{"compound": "amorphous In-Ga-Zn oxide (In:Ga:Zn = 2:1:1)", "system": "Zn atom (bonded to 5 O; 2.82 Å from the defect) at interstitial H (charge +1; as a hydroxyl; nearest metals Zn at 2.4 Å, Ga at 2.5 Å, In at 2.7 Å, Zn at 2.8 Å and Ga at 3.1 Å)", "method": "LAK on r2SCAN geometries", "remark": "such values missed their lab check; a learned potential made the glass; the sign means little, as η is near 1", "⁶⁷Zn quadrupole coupling C_Q (eQV_zz/h) [MHz]": 17.8}
{"compound": "InGaZnO4 in a low-density amorphous state at 5.24 g/cm³", "system": "Zn atom (bonded to 4 O; 3.28 Å from the defect) at an O vacancy (charge +2; the missing O was bonded to 3 In and 1 Zn; nearest metals In at 2.4 Å, In at 2.6 Å, Zn at 2.8 Å, In at 3.2 Å and Zn at 3.3 Å)", "method": "LAK on r2SCAN geometries", "remark": "such values missed their lab check; a learned potential made the glass; includes a lasting rearrangement of the glass", "⁶⁷Zn quadrupole coupling C_Q (eQV_zz/h) [MHz]": -20.7}
{"compound": "amorphous In-Ga-Zn oxide (In:Ga:Zn = 1:1:4)", "system": "Zn atom (with a share of the trapped electrons; neighbours O at 2.04, 2.11, 2.29 and 2.44 Å; nearest metal Ga at 2.44 Å; 5.19 Å from the defect) at an O vacancy holding one H (charge -1; as H on metal; the missing O was bonded to 2 Ga and 1 Zn; nearest metals Ga at 1.8 Å, Zn at 1.9 Å, Ga at 2.7 Å, Ga at 3.1 Å and Ga at 3.4 Å)", "method": "DFT-r2SCAN", "remark": "such values missed their lab check; a learned potential made the glass; it may ionize in a larger cell; metals trap two of the electrons, and in HSE06 such forms are almost never as stable as charge +1; the sign means little, as η is near 1", "⁶⁷Zn quadrupole coupling C_Q (eQV_zz/h) [MHz]": -16.4, "η (EFG)": 0.92}
{"compound": "amorphous oxide with a metal composition of In:Ga:Zn = 3:2:1", "system": "Zn atom (bonded to 4 O at 1.94 to 2.01 Å), defect-free, quenched sample 2", "method": "DFT-r2SCAN", "remark": "such values missed their lab check; a learned potential made the glass", "⁶⁷Zn quadrupole coupling C_Q (eQV_zz/h) [MHz]": -16.6, "η (EFG)": 0.83}
{"compound": "amorphous oxide with a metal composition of In:Ga:Zn = 5:1:3", "system": "Zn atom (bonded to 4 O; to 5 O without the defect; 3.58 Å from the defect) at interstitial H (charge +1; as a hydroxyl; nearest metals Zn at 2.4 Å, In at 2.7 Å, Ga at 2.8 Å, In at 2.8 Å and Zn at 3.0 Å)", "method": "DFT-r2SCAN", "remark": "such values missed their lab check; a learned potential made the glass", "⁶⁷Zn quadrupole coupling C_Q (eQV_zz/h) [MHz]": 15.2, "η (EFG)": 0.87}
{"compound": "amorphous In-Zn oxide (In:Zn = 1:3)", "system": "Zn atom (bonded to 3 O; to 4 O without the defect; 2.13 Å from the defect) at an O vacancy holding one H (charge -1; as H on metal; the missing O was bonded to 1 In and 3 Zn; nearest metals In at 1.4 Å, Zn at 1.8 Å, Zn at 2.1 Å, Zn at 2.7 Å and Zn at 3.3 Å)", "method": "HSE06 on r2SCAN geometries", "remark": "such values missed their lab check; a learned potential made the glass; it may ionize in a larger cell; metals trap two of the electrons, and in HSE06 such forms are almost never as stable as charge +1", "⁶⁷Zn quadrupole coupling C_Q (eQV_zz/h) [MHz]": 28.0}
{"compound": "amorphous In-Ga-Zn oxide (In:Ga:Zn = 1:1:2)", "system": "Zn atom (with a share of the trapped electrons; neighbours O at 1.94, 1.99 and 1.99 Å; nearest metal In at 2.53 Å; 4.38 Å from the defect) at interstitial H (charge -1; as a hydroxyl; nearest metals Zn at 2.6 Å, Zn at 2.6 Å, Ga at 2.6 Å, Ga at 2.6 Å and In at 2.9 Å)", "method": "DFT-r2SCAN", "remark": "such values missed their lab check; a learned potential made the glass; metals trap two of the electrons, and in HSE06 such forms are almost never as stable as charge +1; includes a lasting rearrangement of the glass", "⁶⁷Zn quadrupole coupling C_Q (eQV_zz/h) [MHz]": 25.2, "η (EFG)": 0.53}
{"compound": "amorphous gallium zinc oxide with an atomic Ga:Zn ratio of 2:1", "system": "Zn atom (bonded to 4 O at 1.93 to 2.05 Å), defect-free, quenched sample 1", "method": "DFT-r2SCAN", "remark": "such values missed their lab check; a learned potential made the glass", "⁶⁷Zn quadrupole coupling C_Q (eQV_zz/h) [MHz]": -25.1, "η (EFG)": 0.81}
{"compound": "amorphous oxide with a metal composition of In:Ga:Zn = 1:3:2", "system": "Zn atom (bonded to 5 O; to 4 O without the defect; 2.67 Å from the defect) at interstitial H (charge -1; as a hydroxyl; nearest metals Ga at 2.4 Å, Zn at 2.7 Å, Ga at 2.9 Å, In at 3.1 Å and In at 3.2 Å)", "method": "HSE06 on r2SCAN geometries", "remark": "such values missed their lab check; a learned potential made the glass; metals trap two of the electrons, and in HSE06 such forms are almost never as stable as charge +1; includes a lasting rearrangement of the glass", "⁶⁷Zn quadrupole coupling C_Q (eQV_zz/h) [MHz]": 19.7}
{"compound": "amorphous gallium zinc oxide with an atomic Ga:Zn ratio of 1:5", "system": "Zn atom (bonded to 4 O; 3.33 Å from the defect) at an O vacancy holding one H (charge -1; as H on metal; the missing O was bonded to 1 Ga and 3 Zn; nearest metals Zn at 1.4 Å, Zn at 1.9 Å, Zn at 2.0 Å, Ga at 2.3 Å and Zn at 3.3 Å)", "method": "HSE06 on r2SCAN geometries", "remark": "such values missed their lab check; a learned potential made the glass; it may ionize in a larger cell; metals trap two of the electrons, and in HSE06 such forms are almost never as stable as charge +1", "⁶⁷Zn quadrupole coupling C_Q (eQV_zz/h) [MHz]": 24.3}
{"compound": "amorphous gallium zinc oxide with an atomic Ga:Zn ratio of 1:1", "system": "Zn atom (bonded to 5 O; 3.91 Å from the defect) at an O vacancy holding one H (charge -1; as H on metal; the missing O was bonded to 2 Ga and 2 Zn; nearest metals Ga at 1.5 Å, Ga at 1.6 Å, Zn at 1.9 Å, Zn at 2.4 Å and Zn at 2.9 Å)", "method": "LAK on r2SCAN geometries", "remark": "such values missed their lab check; a learned potential made the glass; metals trap two of the electrons, and in HSE06 such forms are almost never as stable as charge +1; the sign means little, as η is near 1", "⁶⁷Zn quadrupole coupling C_Q (eQV_zz/h) [MHz]": -14.2}
{"compound": "amorphous oxide with a metal composition of In:Ga:Zn = 3:1:1", "system": "Zn atom (bonded to 4 O; 3.74 Å from the defect) at interstitial H (charge -1; as a hydroxyl; nearest metals In at 2.6 Å, In at 2.6 Å, In at 3.2 Å, Ga at 3.3 Å and Zn at 3.7 Å)", "method": "HSE06 on r2SCAN geometries", "remark": "such values missed their lab check; a learned potential made the glass; metals trap two of the electrons, and in HSE06 such forms are almost never as stable as charge +1", "⁶⁷Zn quadrupole coupling C_Q (eQV_zz/h) [MHz]": 33.3}
{"compound": "amorphous oxide with a metal composition of In:Ga:Zn = 5:1:6", "system": "Zn atom (bonded to 5 O at 1.93 to 2.29 Å), defect-free, quenched sample 2", "method": "r2SCAN with semicore states", "remark": "such values missed their lab check; a learned potential made the glass", "⁶⁷Zn quadrupole coupling C_Q (eQV_zz/h) [MHz]": 18.7}
{"compound": "amorphous In-Ga-Zn oxide (In:Ga:Zn = 3:1:2)", "system": "Zn atom (bonded to 4 O; 3.21 Å from the defect) at an O vacancy holding one H (charge +1; as H on metal; the missing O was bonded to 2 In and 1 Ga; nearest metals Ga at 1.8 Å, In at 2.2 Å, In at 2.4 Å, Ga at 3.4 Å and Zn at 3.5 Å)", "method": "LAK on r2SCAN geometries", "remark": "such values missed their lab check; a learned potential made the glass", "⁶⁷Zn quadrupole coupling C_Q (eQV_zz/h) [MHz]": 23.8}
{"compound": "amorphous gallium zinc oxide with an atomic Ga:Zn ratio of 1:2", "system": "Zn atom (bonded to 4 O at 1.92 to 2.08 Å), defect-free, quenched sample 1", "method": "r2SCAN with semicore states", "remark": "such values missed their lab check; a learned potential made the glass", "⁶⁷Zn quadrupole coupling C_Q (eQV_zz/h) [MHz]": 23.5}
{"compound": "amorphous In-Zn oxide (In:Zn = 2:1)", "system": "Zn atom (bonded to 4 O; 3.43 Å from the defect) at an O vacancy holding one H (charge +1; as H on metal; the missing O was bonded to 2 In and 2 Zn; nearest metals In at 2.1 Å, Zn at 2.2 Å, Zn at 2.6 Å, In at 2.6 Å and Zn at 3.3 Å)", "method": "DFT-r2SCAN", "remark": "such values missed their lab check; a learned potential made the glass", "⁶⁷Zn quadrupole coupling C_Q (eQV_zz/h) [MHz]": -24.9, "η (EFG)": 0.34}